{"compound": "A15 Mo3Si", "space_group": "Pm-3n", "method": "WC", "DOS within ~0.4 eV of EF [states/eV per atom]": 0.491}
{"compound": "tetragonal Ca2MgPd4Sb3", "space_group": "P-4m2", "method": "r²SCAN", "DOS within ~0.4 eV of EF [states/eV per atom]": 0.432}
{"compound": "C40 TiSi2", "space_group": "P6222", "system": "Cd substitutional on Si, x_Cd = 5.56%", "method": "GGA-PBEsol", "DOS within ~0.4 eV of EF [states/eV per atom]": 0.507}
{"compound": "orthorhombic IrNi2CuAl4", "space_group": "Pmm2", "method": "optB88-vdW", "DOS within ~0.4 eV of EF [states/eV per atom]": 0.320}